a-InGaO (In:Ga = 1:1), In atom (with a share of the trapped electrons; neighbours O at 2.17, 2.18, 2.19 and 2.30 Å; nearest metal In at 2.87 Å; 2.07 Å from the defect) at an O vacancy holding one H (charge -1; as H on metal; the missing O was bonded to 4 In; nearest metals In at 2.0 Å, In at 2.1 Å, In at 2.3 Å, In at 2.4 Å and In at 3.8 Å) by HSE06 on r²SCAN geometries (remark: such values missed their lab check, which had only other elements; a learned potential made the glass; it may ionize in a larger cell; metals trap two of the electrons, and in HSE06 such forms are almost never as stable as charge +1) → quadrupole coupling constant C_Q of ¹¹⁵In 365 MHz, EFG asymmetry parameter η 0.59
a-InGaO (In:Ga = 2:1), In atom (bonded to 5 O; 2.02 Å from the defect) at an O vacancy (charge +2; the missing O was bonded to 2 In and 1 Ga; nearest metals Ga at 2.0 Å, In at 2.0 Å, In at 2.5 Å, In at 3.4 Å and In at 3.4 Å) by DFT-r2SCAN (remark: such values missed their lab check, which had only other elements; a learned potential made the glass) → quadrupole coupling constant C_Q of ¹¹⁵In -62 MHz, EFG asymmetry parameter η 0.25
a-InZnO (In:Zn = 5:1), In atom (bonded to 5 O; 3.90 Å from the defect) at interstitial H (charge +1; as a hydroxyl; nearest metals In at 2.5 Å, In at 2.6 Å, In at 2.7 Å, In at 2.8 Å and In at 3.2 Å) by LAK on r²SCAN geometries (remark: such values missed their lab check, which had only other elements; a learned potential made the glass) → quadrupole coupling constant C_Q of ¹¹⁵In -175 MHz
a-InZnO (In:Zn = 1:1), In atom (bonded to 5 O at 2.10 to 2.30 Å), melt-quench model no. 7, without defects by LAK on r²SCAN geometries (remark: such values missed their lab check, which had only other elements; a learned potential made the glass; the sign means little, as η is near 1) → quadrupole coupling constant C_Q of ¹¹⁵In 173 MHz
a-InGaO (In:Ga = 1:2), In atom (bonded to 6 O; 3.93 Å from the defect) at an O vacancy (charge 0; the missing O was bonded to 2 In and 1 Ga; nearest metals In at 1.6 Å, Ga at 1.8 Å, In at 2.7 Å, Ga at 3.0 Å and Ga at 3.3 Å) by HSE06 on r²SCAN geometries (remark: such values missed their lab check, which had only other elements; a learned potential made the glass) → quadrupole coupling constant C_Q of ¹¹⁵In -186 MHz
amorphous In-Zn oxide (In:Zn = 2:1), In atom (neighbours O at 2.04, 2.09, 2.15 and 2.38 Å; H at 1.80 Å; nearest metal In at 3.29 Å; 1.68 Å from the defect) at an O vacancy holding one H (charge +1; as H on metal; the missing O was bonded to 3 In; nearest metals In at 1.7 Å, In at 2.0 Å, In at 3.3 Å, Zn at 3.5 Å and In at 3.6 Å) by LAK on r²SCAN geometries (remark: such values missed their lab check, which had only other elements; a learned potential made the glass; includes a lasting rearrangement of the glass) → quadrupole coupling constant C_Q of ¹¹⁵In -174 MHz, EFG asymmetry parameter η 0.28
amorphous phase of In-Ga-Zn-O with 3:2:1 cation stoichiometry, In atom (bonded to 6 O at 2.14 to 2.34 Å), melt-quench model no. 6, without defects by r²SCAN with semicore states (remark: such values missed their lab check, which had only other elements; a learned potential made the glass) → quadrupole coupling constant C_Q of ¹¹⁵In 155 MHz
a-InGaO (In:Ga = 1:5), In atom (bonded to 5 O; 3.42 Å from the defect) at interstitial H (charge -1; as a hydroxyl; nearest metals Ga at 2.2 Å, In at 2.6 Å, Ga at 2.8 Å, Ga at 2.8 Å and Ga at 3.1 Å) by DFT-r2SCAN (remark: such values missed their lab check, which had only other elements; a learned potential made the glass; metals trap two of the electrons, and in HSE06 such forms are almost never as stable as charge +1; includes a lasting rearrangement of the glass) → quadrupole coupling constant C_Q of ¹¹⁵In -298 MHz, EFG asymmetry parameter η 0.84
amorphous In-Ga-Zn oxide (In:Ga:Zn = 2:1:2), In atom (bonded to 5 O; 2.57 Å from the defect) at interstitial H (charge -1; as a hydroxyl; nearest metals In at 2.6 Å, Zn at 2.6 Å, Zn at 2.6 Å, In at 2.7 Å and In at 2.8 Å) by DFT-r2SCAN (remark: such values missed their lab check, which had only other elements; a learned potential made the glass; it may ionize in a larger cell; metals trap two of the electrons, and in HSE06 such forms are almost never as stable as charge +1) → quadrupole coupling constant C_Q of ¹¹⁵In 48 MHz, EFG asymmetry parameter η 0.13
a-InZnO (In:Zn = 1:5), In atom (bonded to 6 O; 3.47 Å from the defect) at an O vacancy (charge +2; the missing O was bonded to 4 Zn; nearest metals Zn at 2.0 Å, Zn at 2.1 Å, Zn at 2.3 Å, Zn at 2.5 Å and Zn at 3.3 Å) by LAK on r²SCAN geometries (remark: such values missed their lab check, which had only other elements; a learned potential made the glass; includes a lasting rearrangement of the glass; the sign means little, as η is near 1) → quadrupole coupling constant C_Q of ¹¹⁵In 212 MHz
low-density non-crystalline InGaZnO4 (mass density 5.24 g/cm³), In atom (bonded to 5 O; 3.43 Å from the defect) at an O vacancy with one H 4.2 Å away (charge -1; as H on metal; the missing O was bonded to 2 In and 1 Zn; the metals nearest to the vacant site are In at 1.6 Å, In at 1.8 Å, Zn at 2.2 Å, Zn at 2.6 Å and In at 3.4 Å) by LAK on r²SCAN geometries (remark: such values missed their lab check, which had only other elements; a learned potential made the glass; metals trap two of the electrons, and in HSE06 such forms are almost never as stable as charge +1) → quadrupole coupling constant C_Q of ¹¹⁵In 102 MHz
amorphous phase of In-Ga-Zn-O with 5:1:6 cation stoichiometry, In atom (bonded to 6 O at 2.09 to 2.35 Å), melt-quench model no. 5, without defects by LAK on r²SCAN geometries (remark: such values missed their lab check, which had only other elements; a learned potential made the glass) → quadrupole coupling constant C_Q of ¹¹⁵In -162 MHz
amorphous phase of In-Ga-Zn-O with 1:4:1 cation stoichiometry, In atom (bonded to 5 O and 1 H; to 5 O without the defect; 1.82 Å from the defect) at interstitial H (charge -1; as H on metal; nearest metals Zn at 1.7 Å, In at 1.8 Å, Ga at 2.8 Å, Ga at 2.9 Å and Ga at 3.4 Å) by DFT-r2SCAN (remark: such values missed their lab check, which had only other elements; a learned potential made the glass; usually not the lowest form at this charge) → quadrupole coupling constant C_Q of ¹¹⁵In -145 MHz, EFG asymmetry parameter η 0.77
In2O3 (amorphous), In atom (bonded to 6 O; to 5 O without the defect; 2.88 Å from the defect) at interstitial H (charge -1; as a hydroxyl; nearest metals In at 2.6 Å, In at 2.7 Å, In at 2.7 Å, In at 2.7 Å and In at 2.9 Å) by LAK on r²SCAN geometries (remark: such values missed their lab check, which had only other elements; a learned potential made the glass; it may ionize in a larger cell; metals trap two of the electrons, and in HSE06 such forms are almost never as stable as charge +1) → quadrupole coupling constant C_Q of ¹¹⁵In -211 MHz
amorphous In-Ga-Zn oxide (In:Ga:Zn = 2:3:1), In atom (bonded to 6 O at 2.09 to 2.36 Å), defect-free, quenched sample 3 by r²SCAN with semicore states (remark: such values missed their lab check, which had only other elements; a learned potential made the glass) → quadrupole coupling constant C_Q of ¹¹⁵In -104 MHz
amorphous phase of In-Ga-Zn-O with 4:1:1 cation stoichiometry, In atom (bonded to 5 O; to 6 O without the defect; 2.39 Å from the defect) at an O vacancy (charge 0; the missing O was bonded to 3 In and 2 Zn; nearest metals In at 1.5 Å, In at 2.3 Å, In at 2.4 Å, Zn at 2.4 Å and Zn at 2.5 Å) by HSE06 on r²SCAN geometries (remark: such values missed their lab check, which had only other elements; a learned potential made the glass) → quadrupole coupling constant C_Q of ¹¹⁵In -114 MHz